| Compound | Case | Functional | Remark | Result |
|---|---|---|---|---|
| magnesium–cadmium neutral-atom pair in isolation | lowest-energy state found, with respect to the isolated atoms | scalar-relativistic CCSD(T) | not checked against measurements | interaction energy ΔE_int at 0.5 Å 1109.8 eV; interaction energy ΔE_int at 0.6 Å 633.1 eV; interaction energy ΔE_int at 0.7 Å 387.1 eV; interaction energy ΔE_int at 0.8 Å 249.3 eV; interaction energy ΔE_int at 0.9 Å 161.8 eV; interaction energy ΔE_int at 1 Å 103.7 eV |
| lithium–gold neutral-atom pair in isolation | lowest-energy state found, with respect to the isolated atoms | scalar-relativistic Hartree-Fock | not checked against measurements | interaction energy ΔE_int at 0.125 Å 9758.6 eV; interaction energy ΔE_int at 0.15 Å 6926.1 eV; interaction energy ΔE_int at 0.2 Å 3829.3 eV; interaction energy ΔE_int at 0.25 Å 2349.0 eV; interaction energy ΔE_int at 0.3 Å 1548.8 eV; interaction energy ΔE_int at 0.35 Å 1063.2 eV |
| boron–lutetium neutral-atom pair in isolation | lowest-energy state found, with respect to the isolated atoms | scalar-relativistic MP2 | not checked against measurements | interaction energy ΔE_int at 1.8 Å -0.649 eV |
| indium–thallium neutral-atom pair in isolation | lowest-energy state found, with respect to the isolated atoms | scalar-relativistic r2SCAN | not checked against measurements | interaction energy ΔE_int at 0.4 Å 8657.0 eV; interaction energy ΔE_int at 0.45 Å 6052.9 eV; interaction energy ΔE_int at 0.5 Å 4382.5 eV; interaction energy ΔE_int at 0.6 Å 2465.8 eV; interaction energy ΔE_int at 0.7 Å 1429.6 eV; interaction energy ΔE_int at 0.8 Å 851.8 eV |
| potassium–indium neutral-atom pair in isolation | lowest-energy state found, with respect to the isolated atoms | scalar-relativistic LDA | not checked against measurements | interaction energy ΔE_int at 0.25 Å 9662.9 eV; interaction energy ΔE_int at 0.3 Å 6433.8 eV; interaction energy ΔE_int at 0.35 Å 4339.2 eV; interaction energy ΔE_int at 0.4 Å 3043.5 eV; interaction energy ΔE_int at 0.45 Å 2206.7 eV; interaction energy ΔE_int at 0.5 Å 1644.7 eV |
| antimony–lutetium neutral-atom pair in isolation | lowest-energy state found, with respect to the isolated atoms | scalar-relativistic MP2 | not checked against measurements | interaction energy ΔE_int at 1.8 Å 8.676 eV; interaction energy ΔE_int at 2 Å 2.116 eV; interaction energy ΔE_int at 2.2 Å -0.989 eV; interaction energy ΔE_int at 2.4 Å -2.204 eV |
| nitrogen–ruthenium neutral-atom pair in isolation | lowest-energy state found, with respect to the isolated atoms | scalar-relativistic CCSD(T) | not checked against measurements | interaction energy ΔE_int at 1 Å 27.46 eV; interaction energy ΔE_int at 1.1 Å 12.30 eV; interaction energy ΔE_int at 1.2 Å 3.664 eV; interaction energy ΔE_int at 1.3 Å -1.160 eV; interaction energy ΔE_int at 1.4 Å -3.649 eV |
| an isolated pair of neutral F and Sr atoms | lowest electronic state found, relative to the separate atoms | scalar-relativistic Hartree-Fock | not checked against measurements | interaction energy ΔE_int at 1.6 Å -0.303 eV; interaction energy ΔE_int at 1.8 Å -3.137 eV |
| sodium–rubidium neutral-atom pair in isolation | lowest-energy state found, with respect to the isolated atoms | scalar-relativistic r2SCAN | not checked against measurements | interaction energy ΔE_int at 1.8 Å 5.193 eV; interaction energy ΔE_int at 2 Å 2.741 eV; interaction energy ΔE_int at 2.2 Å 1.478 eV; interaction energy ΔE_int at 2.4 Å 0.762 eV; interaction energy ΔE_int at 2.6 Å 0.312 eV; interaction energy ΔE_int at 2.8 Å 0.007 eV |
| an isolated pair of neutral Mn and Co atoms | lowest electronic state found, relative to the separate atoms | scalar-relativistic LDA | not checked against measurements | interaction energy ΔE_int at 0.25 Å 7346.2 eV; interaction energy ΔE_int at 0.3 Å 4719.9 eV; interaction energy ΔE_int at 0.35 Å 3202.1 eV; interaction energy ΔE_int at 0.4 Å 2270.8 eV; interaction energy ΔE_int at 0.45 Å 1589.8 eV; interaction energy ΔE_int at 0.5 Å 1104.3 eV |
| zinc–osmium neutral-atom pair in isolation | lowest-energy state found, with respect to the isolated atoms | scalar-relativistic PBE0 | not checked against measurements; lacks spin-orbit coupling, which matters here | interaction energy ΔE_int at 1 Å 164.2 eV; interaction energy ΔE_int at 1.1 Å 102.6 eV; interaction energy ΔE_int at 1.2 Å 64.96 eV; interaction energy ΔE_int at 1.3 Å 41.78 eV; interaction energy ΔE_int at 1.4 Å 27.31 eV; interaction energy ΔE_int at 1.5 Å 17.49 eV |
| rhodium–indium neutral-atom pair in isolation | lowest-energy state found, with respect to the isolated atoms | scalar-relativistic PBE0 | not checked against measurements | interaction energy ΔE_int at 0.8 Å 602.2 eV; interaction energy ΔE_int at 0.9 Å 373.5 eV; interaction energy ΔE_int at 1 Å 240.5 eV; interaction energy ΔE_int at 1.1 Å 156.6 eV; interaction energy ΔE_int at 1.2 Å 102.3 eV; interaction energy ΔE_int at 1.3 Å 66.36 eV |
| phosphorus–palladium neutral-atom pair in isolation | lowest-energy state found, with respect to the isolated atoms | scalar-relativistic LDA | not checked against measurements | interaction energy ΔE_int at 2 Å -3.377 eV |
| beryllium–arsenic neutral-atom pair in isolation | lowest-energy state found, with respect to the isolated atoms | scalar-relativistic PBE0 | not checked against measurements | interaction energy ΔE_int at 1.4 Å 4.909 eV; interaction energy ΔE_int at 1.5 Å 2.415 eV; interaction energy ΔE_int at 1.6 Å 0.783 eV; interaction energy ΔE_int at 1.8 Å -0.797 eV; interaction energy ΔE_int at 2 Å -1.281 eV |
| helium–tantalum neutral-atom pair in isolation | lowest-energy state found, with respect to the isolated atoms | scalar-relativistic r2SCAN | not checked against measurements; lacks spin-orbit coupling, which matters here | interaction energy ΔE_int at 0.6 Å 140.2 eV; interaction energy ΔE_int at 0.7 Å 83.69 eV; interaction energy ΔE_int at 0.8 Å 52.03 eV; interaction energy ΔE_int at 0.9 Å 33.01 eV; interaction energy ΔE_int at 1 Å 21.02 eV; interaction energy ΔE_int at 1.1 Å 13.30 eV |
| an isolated pair of neutral Ne and Al atoms | lowest electronic state found, relative to the separate atoms | scalar-relativistic PBE0 | not checked against measurements; the basis may hold a barely bound electron too tightly | interaction energy ΔE_int at 0.125 Å 6872.1 eV |